{"formula": "4H-SiC (space group P6₃mc) in which Ti replaces 6.25% of the Si atoms (3.0×10²¹ cm⁻³)", "case": "neutral dopant in a periodic supercell, quasi-cubic site with 4 C neighbors, undoped r2SCAN lattice parameters, 3m site symmetry, without SOC", "xc": "r²SCAN", "remark": "not checked against measurements; another form is close in energy, and other methods may prefer it", "doping-induced shift of the lowest level of the split conduction band edge [eV]": -0.141, "Bloch spectral weight of the lowest-lying level of the split CB edge [%]": 27, "energy of the second-lowest split conduction-band-edge level in the doped crystal relative to the undoped edge [eV]": -0.085, "spectral weight of the second-lowest level formed by splitting of the conduction band edge Ec [%]": 23, "energy shift due to doping of the third-lowest-lying level of the split conduction band bottom [eV]": -0.041, "share of spectral weight in the third-lowest sublevel of the split CBM [%]": 22}
{"formula": "4H-SiC (P63mc) with Pb on 6.25% of the C sites (3.0×10²¹ cm⁻³)", "case": "periodic array of neutral dopants, site beside 4 Si (hexagonal), at the undoped r2SCAN lattice, site symmetry 3m, no spin-orbit coupling", "xc": "HSE06 on r2SCAN geometries", "remark": "not checked against measurements; the structure may be peculiar to so small a cell; another form is close in energy, and other methods may prefer it; the doped cell is a semimetal; the conduction band edge is ill-defined", "doping-induced shift of the lowest level of the split conduction band edge [eV]": -3.404, "Bloch spectral weight of the lowest-lying level of the split CB edge [%]": 8, "energy of the second-lowest split conduction-band-edge level in the doped crystal relative to the undoped edge [eV]": -0.233, "spectral weight of the second-lowest level formed by splitting of the conduction band edge Ec [%]": 15, "energy shift due to doping of the third-lowest-lying level of the split conduction band bottom [eV]": 0.080, "share of spectral weight in the third-lowest sublevel of the split CBM [%]": 37}
{"formula": "GaSb:B (F-43m, N_B = 5.5×10²⁰ cm⁻³, 3.12% of Ga sites)", "case": "regular array of uncharged dopant atoms, r2SCAN+rVV10-optimized cell of the undoped host, spin-orbit effects omitted", "xc": "TASK on r2SCAN geometries", "remark": "not checked against measurements", "doping-induced shift of the lowest level of the split conduction band edge [eV]": -0.169, "Bloch spectral weight of the lowest-lying level of the split CB edge [%]": 75, "energy of the second-lowest split conduction-band-edge level in the doped crystal relative to the undoped edge [eV]": 0.179, "spectral weight of the second-lowest level formed by splitting of the conduction band edge Ec [%]": 22}
{"formula": "HfS2, P-3m1 phase, with 11.1% of Hf replaced by V (1.7 × 10^21 cm^-3)", "case": "layered crystal in bulk form, neutral dopant superlattice, r2SCAN+rVV10 cell parameters of the undoped host, SOC excluded", "xc": "TASK on r2SCAN+rVV10 geometries", "remark": "not checked against measurements", "doping-induced shift of the lowest sublevel of the split Ec (minority spin, ↓) [eV]": -0.166, "weight of the conduction band minimum (CBM) state in its lowest split level, minority spin [%]": 59, "ΔE_CBM (doped − undoped, 2nd-lowest sublevel, minority spin) [eV]": 0.200, "spectral weight of the second-lowest-energy component of the split conduction band minimum in the minority-spin channel [%]": 28, "change on doping of the energy of the third-lowest level split off the conduction band edge, minority-spin channel [eV]": 0.465, "w3 of the split conduction band minimum (minority spin) [%]": 10}
{"formula": "Zn-substituted 3C-SiC (F-43m, 1.56% of the C sublattice, dopant concentration 7.6×10²⁰ cm⁻³)", "case": "neutral dopants arranged periodically, fixed undoped r2SCAN cell, without spin-orbit interaction", "xc": "TASK on r2SCAN geometries", "remark": "not checked against measurements", "doping-induced shift of the lowest sublevel of the split Ec (minority spin, ↓) [eV]": -0.031, "weight of the conduction band minimum (CBM) state in its lowest split level, minority spin [%]": 32, "ΔE_CBM (doped − undoped, 2nd-lowest sublevel, minority spin) [eV]": 0.090, "spectral weight of the second-lowest-energy component of the split conduction band minimum in the minority-spin channel [%]": 65}
{"formula": "InGaZnO4 in the R3m structure with 11.1% Tl occupancy of the Zn positions (dopant density 1.4×10²¹ cm⁻³)", "case": "crystalline, Ga and Zn in distinct layers, ordered neutral dopants, lattice constants fixed at pristine r2SCAN values, SOC neglected", "xc": "LAK on r2SCAN geometries", "remark": "not checked against measurements", "doping-induced shift of the lowest level of the split conduction band edge [eV]": -0.310, "Bloch spectral weight of the lowest-lying level of the split CB edge [%]": 89, "energy of the second-lowest split conduction-band-edge level in the doped crystal relative to the undoped edge [eV]": 1.558, "spectral weight of the second-lowest level formed by splitting of the conduction band edge Ec [%]": 10}
{"formula": "Br-doped 2H-MoS2 (P63/mmc) with 2.08% of S sites substituted (7.7×10²⁰ cm⁻³)", "case": "bulk van der Waals crystal, ordered neutral dopants, lattice fixed at undoped-host r2SCAN+rVV10 values, 3m site, without spin-orbit coupling", "xc": "TASK on r2SCAN+rVV10 geometries", "remark": "not checked against measurements; another form is close in energy, and other methods may prefer it; its carriers are neither clearly free nor bound; the conduction band edge is ill-defined", "dopant-induced energy shift of the lowest level arising from conduction-band-edge splitting in the majority-spin channel [eV]": -0.352, "spectral weight of the lowest CBM-derived majority-spin level [%]": 15, "shift ΔE of the second-lowest CBM-derived majority-spin level upon doping [eV]": -0.105, "spectral weight of the second-lowest level into which the conduction band edge splits, majority spin [%]": 19, "ΔE on doping of the third-lowest level into which the CB edge splits, majority spin [eV]": -0.023, "spectral weight of level 3 (third-lowest in energy) of the split conduction band edge, majority spin [%]": 58}
{"formula": "3C-SiC (F-43m) with S on 3.12% of the Si sites (1.5×10²¹ cm⁻³)", "case": "periodic array of neutral dopants, at the undoped r2SCAN lattice, site symmetry 3m, no spin-orbit coupling", "xc": "HSE06 on r2SCAN geometries", "remark": "not checked against measurements", "doping-induced shift of the lowest level of the split conduction band edge [eV]": -1.175, "Bloch spectral weight of the lowest-lying level of the split CB edge [%]": 11, "energy of the second-lowest split conduction-band-edge level in the doped crystal relative to the undoped edge [eV]": 0.045, "spectral weight of the second-lowest level formed by splitting of the conduction band edge Ec [%]": 66, "energy shift due to doping of the third-lowest-lying level of the split conduction band bottom [eV]": 0.514, "share of spectral weight in the third-lowest sublevel of the split CBM [%]": 13}